LaZr2N3 (space group P63/mmc) | r2SCAN | D_calc 7.34 g cm⁻³ | energy relative to competing phases 20 meV per atom | cohesive energy per atom 6.76 eV per atom | Fermi-level density of states 0.25 per eV per atom
Zr₃P₂S₂ (space group Cmmm, No. 65) | r2SCAN | elastic shear modulus 64 GPa | Young modulus 159 GPa